Computed values

Calculations on Zr substituting for Ti in TiTaGe (space group P31m) (1 in 9) with BEEF-vdW yield a mean density of states in a window of roughly ±0.4 eV centred on E_F of 0.785 states/eV per atom.
With AM05, we obtain for InAl2PSb2 (space group Cm) a mean density of states in a window of roughly ±0.4 eV centred on E_F of 0.055 states/eV per atom.